Computed values

## C15b ZrNi5, neutral nickel vacancy (V_Ni) (16-fold site), 24-atom supercell, Zr-rich conditions
DFT-PBE results
defect formation energy: 1.05 eV

## TiPtGe (space group I-4m2), neutral germanium self-interstitial (Ge_i), biaxially strained by +0.8% in the (001) plane (ordered-cell indices), supercell of 24 atoms, chemical potentials of the pure elements
DFT-PBEsol results
defect formation energy: 1.99 eV